| formula | space group | system | method | remark | formation energy [eV] |
|---|---|---|---|---|---|
| Ge2SiC | P-4m2 | neutral Ge vacancy, 32-atom cell, from the pure elements | TPSS | doubtful: it includes the strain energy of another functional's geometry | 1.3 |
| TaSnS$_4$ | P$\bar{3}$m1 | neutral Sn$_{\mathrm{S}}$ (next to 3 Ta), 24-site supercell, all Δμ = 0 relative to the elemental phases | PBE+D3(BJ) | - | 2.5 |
| ZrMoN2 | P-6m2 | neutral Mo vacancy, 32-atom cell, from the pure elements | LDA | doubtful: it includes the strain energy of another functional's geometry | 0.5 |
| tetragonal CsHF$_2$ | I4/mcm | neutral V$_{\mathrm{H}}$, 32-site supercell, all Δμ = 0 relative to the elemental phases | PBEsol | doubtful: it includes the strain energy of another functional's geometry | 4.0 |
| Sr$_4$MgZnN$_4$ | Cmmm | neutral V$_{\mathrm{Sr}}$ (site 2 of 2), 30-site supercell, all Δμ = 0 relative to the elemental phases | PET-OMat-S (machine-learned potential) | - | 4.6 |
| ScAlSb$_2$ | R3m | neutral V$_{\mathrm{Al}}$, 28-site supercell, all Δμ = 0 relative to the elemental phases | PBE | - | 2.7 |
| HfTaSe$_3$Te | Pm | neutral Te$_{\mathrm{Se}}$ (site 4 of 6), 24-site supercell, all Δμ = 0 relative to the elemental phases | MACE-MPA-0 (machine-learned potential) | doubtful: it includes the strain energy of another functional's geometry | 1.0 |
| MnFeNi | P3m1 | neutral Fe$_{\mathrm{Mn}}$, 27-site supercell, all Δμ = 0 relative to the elemental phases | PBEsol | doubtful: the cells may be in different spin or electronic states, so their differences needn't come from the stated change | 0.1 |
| NaS$_2$ | I$\bar{4}$2d | neutral V$_{\mathrm{S}}$ (2-fold site), 24-atom cell, Na-rich growth conditions | PBEsol+D3(BJ) | doubtful: it includes the strain energy of another functional's geometry | -0.1 |
| α′-Ag$_3$In | - | neutral In$_{\mathrm{Ag}}$, 32-atom cell, Ag-rich growth conditions | MACE-MPA-0 (machine-learned potential) | - | 0.4 |
| In$_3$As$_2$Sb | P3m1 | neutral Sb$_{\mathrm{In}}$ (next to 4 As), 24-site supercell, all Δμ = 0 relative to the elemental phases | PBE+D3 | doubtful: it includes the strain energy of another functional's geometry | 1.4 |
| SnPtS$_4$ | P2/m | neutral V$_{\mathrm{S}}$ (next to 2 Pt and 1 Sn), (001) biaxial strain ε = -2.25% ({10-10} in hexagonal indices), 24-atom cell, elemental reference states | PET-MAD-S 1.6+D3(BJ) (machine-learned potential) | - | 2.1 |
| GaAl$_5$PAs$_5$ | Pm | neutral Ga$_{\mathrm{Al}}$ (site 1 of 5), 24-site supercell, all Δμ = 0 relative to the elemental phases | LDA | doubtful: it includes the strain energy of another functional's geometry | 0.4 |
| MnBi2Se2Te2 | P1 | neutral Te interstitial, 28-atom cell, from the pure elements | r²SCAN+rVV10 | doubtful: it includes the strain energy of another functional's geometry | 1.7 |
| ordered ZnS$_{0.5}$Se$_{0.5}$ | R3m | neutral S$_{\mathrm{Se}}$, 28-site supercell, all Δμ = 0 relative to the elemental phases | PET-OMat-S (machine-learned potential) | - | -0.2 |
| Ga$_4$Al$_3$As$_7$ | Cm | neutral V$_{\mathrm{Al}}$ (site 1 of 3), 42-site supercell, all Δμ = 0 relative to the elemental phases | PBE | doubtful: it includes the strain energy of another functional's geometry | 3.5 |
| Ti4TaNbRu6 | I4mm | neutral Ta-on-Ti antisite (site 3 of 4), 24-atom cell, from the pure elements | PBE | - | 0.9 |
| ordered W$_{0.5}$Mo$_{0.5}$N | Pmm2 | neutral V$_{\mathrm{Mo}}$, 32-site supercell, all Δμ = 0 relative to the elemental phases | r2SCAN | doubtful: it includes the strain energy of another functional's geometry | -1.5 |
| In$_5$AlSb$_6$ | Pmm2 | neutral V$_{\mathrm{In}}$ (site 2 of 3), 24-site supercell, all Δμ = 0 relative to the elemental phases | PBE | doubtful: it includes the strain energy of another functional's geometry | 1.7 |
| HfSn$_3$O$_8$ | C2/m | neutral V$_{\mathrm{O}}$ (site 3 of 3), 36-site supercell, all Δμ = 0 relative to the elemental phases | PBEsol | - | 4.2 |
| WSiC$_2$ | P3m1 | neutral Si$_{\mathrm{W}}$ (site 2 of 3), 48-site supercell, all Δμ = 0 relative to the elemental phases | PBE | - | -0.6 |
| ordered W$_{0.75}$Mo$_{0.25}$Te$_2$ | Pmm2 | neutral V$_{\mathrm{W}}$ (site 2 of 3), 24-site supercell, all Δμ = 0 relative to the elemental phases | rev-vdW-DF2 | - | 2.4 |
| ZrNbF6 | Fm-3m | neutral Zr-on-Nb antisite, 32-atom cell, from the pure elements | PBE | - | -3.0 |
| Nb2WMoSe8 | Pmm2 | neutral Nb vacancy (site 1 of 2), 24-atom cell, from the pure elements | r²SCAN+D3(BJ) | - | 5.3 |